Computed values

Crystal  Space group  Case  Functional  Remark  Electron effective mass [m_e]
3R-MoSe₂  -  2D sheet, 1-layer slab  PBE+D3(BJ)  doubtful  0.57
rhombohedral GeBiSbTe₄  R3m  -  DFT-LDA  -  0.11
orthorhombic Ba₂SnPbTi₄O₁₂  Amm2  -  rSCAN  doubtful  1.05
trigonal BaCd₂CTe  P3m1  -  r2SCAN meta-GGA  doubtful: the gap is so narrow that the bands may be inverted  0.06
tetragonal Ba₂CaPbZr₄O₁₂  I4/mmm  -  DFT (PBE)  -  0.52
tetragonal Rb₂KTaO₈  I4̄2m  -  DFT (PBEsol)  -  1.44
MgZnSiGeO6  R3  -  AM05  -  0.33
monoclinic LaYAg₂W₄O₁₆  C2  -  r2SCAN meta-GGA  doubtful  1.45
monoclinic HfSnW₂O₁₀  Pm  -  rSCAN  doubtful  1.02
tetragonal ZnInGaTe₄  I4̄  -  r2SCAN+rVV10  doubtful  0.13
monoclinic ordered MgSi₀.₅Ge₀.₅O₃  Cm  -  RPBE  -  0.41
trigonal LuScGa₂O₆  P3̄m1  -  PW91  -  0.35
tetragonal NaBiSO  I4₁md  -  DFT (PBE)  -  0.39
monoclinic ScYSi₂O₇  C2  -  MS2  -  1.77
MoSeTe  P-3m1  sheet, 3 layers  PBE+D3(BJ)  -  0.57
KY2AgO4  C2/m  -  DFT (PBE)  -  0.45
In3Al2GaN6  Cm  -  PBE+D3(BJ)  -  0.14
trigonal In₆P₃SbAs₂  P31m  -  r2SCAN+rVV10  -  0.04
rhombohedral ordered WSe₁.₇₅S₀.₂₅  R3m  -  DFT-LDA  -  0.54
orthorhombic ordered In₀.₅Ga₀.₅P₀.₇₅As₀.₂₅  Amm2  -  DFT (PBE)  -  0.04
triclinic ordered MgSn₀.₂₅Ge₀.₂₅Si₀.₅N₂  P1  -  DFT (PBEsol)  -  0.29
monoclinic ordered Cd₀.₂Zn₀.₈O  Cm  -  DFT (PBE)  -  0.08
orthorhombic CaCO₃  Pnma  -  DFT (PBE)  -  1.40
orthorhombic CdCO₃  Pnma  -  mBJ  -  0.71